BaAgB₃S₆ (Cc) was studied in DFT (r2SCAN), where its modulus of rigidity (G) equals 9.7 GPa, its Young's modulus (Y) equals 25.8 GPa, its transverse contraction ratio equals 0.34, its crystallographic density D_x equals 3.11 g/cc, its bulk modulus under hydrostatic loading equals 20.9 GPa and its universal anisotropy index (5G_V/G_R + K_V/K_R − 6) equals 3.6.
CsBaNbO₄ (P2₁/m) was studied in r²SCAN + spin-orbit coupling, where its r2SCAN+SOC band gap equals 5.03 eV.
V₆AuSi (Pm3̄) was studied in DFT (r2SCAN), where its magnetic moment per atom equals 0.40 μ_B/atom.
Within DFT (r2SCAN), Ti₂Sb (Pnma) is found to have a mean Ti Bader volume of 13.4 Å^3 and a mean Sb Bader volume of 29.6 Å^3.